## tetragonal Cu2Sr [I4_1/amd]
r²SCAN results
modulus of elasticity in shear: 23.7 GPa
Young's modulus of elasticity: 61.8 GPa
Poisson coefficient: 0.30
D_calc: 5.40 g cm⁻³
bulk modulus B: 52.1 GPa
elastic anisotropy (universal index): 0.08

## trigonal TiBaP2S8 [P-3]
r²SCAN results
E_form: -0.95 eV per atom

## tetragonal Pt6IrCo [I4/mmm]
r²SCAN results
modulus of elasticity in shear: 100 GPa
Young's modulus of elasticity: 268 GPa
Poisson coefficient: 0.33
D_calc: 20.1 g cm⁻³
bulk modulus B: 270 GPa
elastic anisotropy (universal index): 0.26

## Ce3UO8 [R-3m]
r²SCAN+U results
unscreened free-carrier plasma energy ħω_p: 0.75 eV
first (lowest) plasmon energy: 14.18 eV
total solar absorptance of an opaque surface: 81 %
light transmittance τv of a 10 nm layer: 87 %
mean interband ε″ (800–2500 nm): 0.61